First-principles data

Q: What does HSE06 give for orthorhombic Li$_{3}$N (trilithium nitride) in Cmcm?
A: The E$_{form}$ is -0.40 eV atom⁻¹.
Measurements on Li3N (P6/mmm) find a formation enthalpy of -164.56 kJ/mol (298 K).

Q: What does r2SCAN give for Sr3Zn6Sn3PbGe2 in Fmm2?
A: The volume per atom is 23.6 Å^3/atom.